First-principles data

## MgPb3S3Se in No. 160, (0001) plane strained biaxially by +4.5%
r2SCAN results
strain normal to the (0001) plane: -4.237 %

## Ca2AuO2Cl in No. 166, (0001) plane strained biaxially by -2%
HSE06 results
strain normal to the (0001) plane: 1.306 %

## YPd2Al in No. 194, (0001) plane strained biaxially by -1%
r2SCAN results
strain normal to the (0001) plane: 1.092 %

## InBP2 in No. 156, (0001) plane strained biaxially by +1.5%
r2SCAN results
strain normal to the (0001) plane: -0.449 %

## Ta4SnC2As in No. 187, (0001) plane strained biaxially by +2.4%
r2SCAN results
strain normal to the (0001) plane: -2.256 %

## In5Ga3Se7S in No. 156, (0001) plane strained biaxially by +2.4%
HSE06+D3 results
strain normal to the (0001) plane: -1.226 %

## Ni2Cu4Al in R3m, -1.6% biaxial strain in the (0001) plane
PBEsol results
strain normal to the (0001) plane: 1.030 %

## ordered Ge1.5Si1.5N4 in No. 146, (0001) plane strained biaxially by -0.75%
PBEsol results
strain normal to the (0001) plane: 0.376 %

## Lu3PBi2 in No. 164, (0001) plane strained biaxially by -0.75%
r2SCAN results
strain normal to the (0001) plane: 0.589 %

## Li2MoF6 in P312, -0.5% biaxial strain in the (0001) plane
r2SCAN results
strain normal to the (0001) plane: 0.373 %

## shandite-type Rh3Pb2S2, (0001) plane strained biaxially by -0.8%
r2SCAN results
strain normal to the (0001) plane: 0.745 %

## BiSb3S3 in No. 166, (0001) plane strained biaxially by -2%
r2SCAN+D3(BJ) results
strain normal to the (0001) plane: 3.483 %